Calculated properties

BN(110) (F$\bar{4}$3m)/V$_2$MoO$_8$(010) (Cmm2) / r2SCAN+rVV10 / shortest interfacial contact distance 1.48 Å / interface dipole Δ 1.04 eV
B in the Ni matrix (T = 500 K) / r²SCAN / ΔG$_{seg}$ at grain boundaries -1.625 eV / GB segregation energy at the energetically preferred site -1.828 eV / excess volume per solute atom 8.057 Å3
ScAlN$_2$(100) (Pmc2$_1$) [wurtzite (11-20)]/Ba$_5$Ta$_4$O$_{15}$(0001) (P$\bar{3}$m1) / r2SCAN+rVV10 with HSE06 band edges / VBO (ScAlN$_2$ − Ba$_5$Ta$_4$O$_{15}$) 3.14 eV / CBO (ScAlN$_2$ − Ba$_5$Ta$_4$O$_{15}$) 3.01 eV
RbSmSe$_2$(10$\bar{1}$4) (R$\bar{3}$m)/Te(10$\bar{1}$0) (P3$_1$21) / r2SCAN+rVV10 with HSE06 band edges (remark: 4f levels left out) / VBO (RbSmSe$_2$ − Te) -0.86 eV / CBO (RbSmSe$_2$ − Te) 1.24 eV
Al$_x$Ga$_{1-x}$P (x = 0.8125)/AlP interface (substrate: GaP$_{0.9375}$Sb$_{0.0625}$(001)) / HSE06 with spin–orbit coupling / CBO (AlP − Al$_{0.8125}$Ga$_{0.1875}$P) -0.101 eV / VBO (Al$_{0.8125}$Ga$_{0.1875}$P − AlP) 0.116 eV / calculated bandgap of Al$_{0.8125}$Ga$_{0.1875}$P 2.212 eV / calculated bandgap of AlP 2.227 eV
amorphous Al0.6Si0.4O1.7 on InAlAs2 / dielectric-dependent PBE0 (remark: a learned potential made the glass; this method failed its lab check) / calculated band gap of the dielectric 8.139 eV
Pd$_3$S(001) (Cmcm)/CuBS$_2$(110) (I$\bar{4}$2d) / r2SCAN+rVV10 (remark: this method failed a lab check: work of separation) / work of separation 0.98 J/m^2
Al(100) (Fm$\bar{3}$m)/BN(110) (F$\bar{4}$3m) / r2SCAN+rVV10 / shortest interfacial contact distance 1.92 Å / interface dipole Δ -1.03 eV
V$_2$AlC(0001) (P6$_3$/mmc)/AlInN$_2$(100) (Pmc2$_1$) [wurtzite (11-20)] / r2SCAN+rVV10 / shortest interfacial contact distance 1.87 Å / interface dipole Δ 1.66 eV
Al$_x$Ga$_{1-x}$P (x = 0.625)/AlP interface (substrate: Al$_{0.625}$Ga$_{0.375}$P(001)) / HSE06 with spin–orbit coupling / CBO (AlP − Al$_{0.625}$Ga$_{0.375}$P) -0.228 eV / VBO (Al$_{0.625}$Ga$_{0.375}$P − AlP) 0.224 eV / calculated bandgap of Al$_{0.625}$Ga$_{0.375}$P 2.238 eV / calculated bandgap of AlP 2.234 eV
SiO$_2$/Si(001) interface with Al substituted for Si, modeled with a dimer, 1.69×10¹⁴/cm² / r²SCAN (remark: includes band bending; an idealized interface; this method failed its lab check) / electron potential energy step due to the dopant, SiO$_2$ side minus Si side 0.77 eV
PdSi on top of AlN(10$\bar{1}$0) / r²SCAN / interfacial energy γ 1.91 J/m^2
Fm-3m Pd(110) on Fm-3m Mg2Ge(111) / r2SCAN+rVV10 with HSE06 band edges (remark: this method failed a lab check: a barrier's change between two metals on one substrate) / φ$_{Bn}$ 0.24 eV / φ$_{Bp}$ 0.18 eV
WB$_2$ on top of 6H-SiC(000$\bar{1}$) / r2SCAN with HSE06 band edges (remark: this method failed its lab check) / φ$_{Bn}$ 0.18 eV / φ$_{Bp}$ 2.72 eV
In$_x$Al$_{1-x}$As (x = 0.625)/In$_x$Ga$_{1-x}$P (x = 0.9375) interface (substrate: In$_{0.625}$Al$_{0.375}$As(001)) / HSE06 with spin–orbit coupling / CBO (In$_{0.9375}$Ga$_{0.0625}$P − In$_{0.625}$Al$_{0.375}$As) -0.040 eV / VBO (In$_{0.625}$Al$_{0.375}$As − In$_{0.9375}$Ga$_{0.0625}$P) 0.190 eV / calculated bandgap of In$_{0.625}$Al$_{0.375}$As 1.133 eV / calculated bandgap of In$_{0.9375}$Ga$_{0.0625}$P 1.283 eV
Ir(111) on AlF$_3$(11$\bar{2}$0) (rhombohedral trifluoride structure) / r2SCAN+rVV10 (remark: this method failed a lab check: a work of adhesion's change between two substrates) / work of separation 0.29 J/m^2 / work of adhesion (capped at twice the metal surface energy) 0.29 J/m^2 / Young's contact angle 154 °